Simulation summary

- AlCoSi in P21/m, no. 11: HSE06 (remark: without LO-TO splitting) ω_max(Γ) 463 cm-1
- ordered AlTe0.5Se0.5 in P-6m2, no. 187: PET-OMAD-S+D3(BJ) (machine-learned potential) (remark: without LO-TO splitting) ω_max(Γ) 444 cm-1
- IrLi2Sb in F-43m, no. 216: HSEsol (remark: without LO-TO splitting) ω_max(Γ) 409 cm-1
- magnesium tin nitride in R3m, no. 160: PBEsol (remark: without LO-TO splitting) ω_max(Γ) 666 cm-1
- AlAs3GaIn2Sb in Cm, no. 8: LDA (remark: without LO-TO splitting) ω_max(Γ) 335 cm-1
- ordered Ge0.5Si0.5C in P-6m2, no. 187, at 4.5 gigapascals: r2SCAN+D3(BJ) (remark: without LO-TO splitting) ω_max(Γ) 969 cm-1
- AlBaCuSi2 in I-4m2, no. 119, [001] axis strained uniaxially by +1.6%: LDA (remark: without LO-TO splitting) ω_max(Γ) 365 cm-1
- C2Ge2Hf5Sn in R3m, no. 160: r2SCAN (remark: without LO-TO splitting) ω_max(Γ) 698 cm-1
- As2Ga7P5 in R3m, no. 160: SevenNet-l3i5+D3(BJ) (machine-learned potential) (remark: without LO-TO splitting) ω_max(Γ) 354 cm-1
- CdF6Pb in R-3, no. 148, (0001) in-plane biaxial strain of +3%: HSE06 (remark: doubtful: it relaxed to a cell whose proportions differ from the given one's by over 8%; without LO-TO splitting) ω_max(Γ) 576 cm-1
- Cl2FRb in P4/mmm, no. 123: LDA (remark: without LO-TO splitting) ω_max(Γ) 452 cm-1
- Al2S2ClBr in Cm, +2.4% biaxial strain in the (010) plane: rVV10 (remark: without LO-TO splitting) ω_max(Γ) 536 cm-1
- HfS3SeSn in Cm, no. 8: r2SCAN+D3(BJ) (remark: without LO-TO splitting) ω_max(Γ) 341 cm-1
- Cu2Na2Te4Zr in C2/m, no. 12: MACE-MPA-0 (machine-learned potential) (remark: without LO-TO splitting) ω_max(Γ) 156 cm-1
- GdCuMnGe2 in I-4m2, -3.6% biaxial strain in the (100) plane: HSE06 (remark: without LO-TO splitting) ω_max(Γ) 281 cm-1
- Al2As5Ga2In in I-4m2, no. 119, [110] axis strained uniaxially by +1.5%: HSE06 (remark: without LO-TO splitting) ω_max(Γ) 382 cm-1